Computed values

rSCAN run on antiperovskite Sr3PbO finished: bulk modulus = 46 GPa
SCAN run on BaRhAgAs2 [#119], (001) biaxial strain, ε = +1.5% finished: average DOS within approximately ±0.2 eV of the Fermi level = 0.590 states/eV per atom
PBE run on Nb2Si3C5 [#156], in the Ti2Si3C5 lattice finished: nearest-neighbor distance averaged over all atoms = 1.931 Å, average distance from the Nb site to its 4 nearest neighbors = 2.046 Å
HSEsol run on SnSe2, 2D sheet finished: computed minimum direct band gap = 1.818 eV
MACE-MPA-0 (machine-learned potential) run on SrPbCuO3 [#44], external pressure of 10 GPa finished: mean atomic volume = 13.9 Å^3/atom
PBEsol run on Mn2Ir4HgGe [#166], (0001) biaxial strain, ε = +3% finished: net magnetization = 1.02 μ_B/atom
r²SCAN+rVV10 run on Ge2InSbSe5 [#160] finished: formation energy = -0.33 eV atom⁻¹
PBEsol run on Ga2NAs [#115] finished: formation energy = -0.15 eV atom⁻¹
r2SCAN run on GaSBr, sheet, +1% biaxial strain in its plane finished: lowest zone-centre optic mode frequency (negative when imaginary) = -44.27 cm-1
r2SCAN run on ordered SnS0.5Se0.5 [#31] (remark: doubtful: it includes the strain energy of another functional's geometry) finished: formation energy = -0.46 eV atom⁻¹
PBEsol run on SrTiO3 [Imma] finished: hole effective mass (harmonic mean over directions) = 1.482 mₑ
PBEsol run on GeSi2N4 [Pm], +0.8% uniaxial strain along [001] finished: hole effective mass (harmonic mean over directions) = 1.181 mₑ, strain-induced change in total energy = 0.559 meV/atom, uniaxial stress (+ tensile, − compressive) = 2.124 GPa
MACE-MPA-0 (machine-learned potential) run on Hf2TiVN4 [P2/m], -1.6% biaxial strain in the (001) plane finished: strain-induced change in total energy = 6.673 meV/atom, average of the two in-plane principal stresses (tension taken as positive) = -6.489 GPa
PBEsol run on ThNi2H2 [#191] finished: average DOS within approximately ±0.2 eV of the Fermi level = 0.540 states/eV per atom
MACE-MPA-0+D3(BJ) (machine-learned potential) run on beta-Ga2O3 [C2/m], +4.5% biaxial strain in the (001) plane, other dimensions held finished: strain-induced change in total energy = 46.37 meV/atom, average of the two in-plane principal stresses (tension taken as positive) = 14.09 GPa
PBE run on IrNi7Si8 [#8] finished: average DOS within approximately ±0.4 eV of the Fermi level = 0.267 states/eV per atom
PBEsol run on BC2N [#17], +1% axial strain in the [001] direction (remark: without LO-TO splitting) finished: maximum zone-center phonon frequency (no LO-TO splitting) = 1234 cm-1
PBEsol run on Sr2ZrSnO6 [I4/m], at 2.5 GPa finished: a-axis lattice constant = 5.678 Å, c-axis length = 8.218 Å, density ρ = 6.031 g/cm³, nearest-neighbor distance averaged over all atoms = 2.155 Å, average distance from the Zr site to its 6 nearest neighbors = 2.066 Å
PBE run on CrFeNi2 [#47], (001) biaxial strain, ε = -0.8% finished: mean atomic volume = 11.2 Å^3/atom
PBEsol run on full-Heusler NbFe2Al, (001) biaxial strain, ε = +1.5% finished: lowest zone-centre optic mode frequency (negative when imaginary) = 222.5 cm-1
vdW-DF2 run on Co4Pd [#71] finished: net magnetization = 1.42 μ_B/atom
MACE-MPA-0+D3(BJ) (machine-learned potential) run on ordered HgSe0.25Te0.75 [#160] finished: single-crystal elastic constant C44 = 10.69 GPa, Poisson's ratio from the Hill-averaged bulk and shear moduli = 0.358, longitudinal sound velocity vl (polycrystalline) = 2.692 km/s, speed of sound (shear waves, polycrystal) = 1.266 km/s, θD from elastic constants = 130.9 K
rev-vdW-DF2 run on AlB2N3 [#8], (001) biaxial strain, ε = -1.2% finished: a-axis lattice constant = 4.584 Å, lattice constant b = 7.846 Å, c-axis length = 3.190 Å, density ρ = 2.824 g/cm³, nearest-neighbor distance averaged over all atoms = 1.510 Å, shortest Al–X distance (X in the first shell) = 1.827 Å
optB88-vdW run on FeNiF4 [#65] finished: max. atomic spin moment ms = 3.689 Bohr magnetons